Compound; Symmetry; Functional; Lowest optical-branch frequency at the BZ center (negative for an imaginary mode) [1/cm]
hexagonal As2BiSc3; P6_3/mmc, No. 194; MACE-MPA-0 (machine-learned potential); 44.11
Mg5RhCu; P4/mmm; HSE; 71.37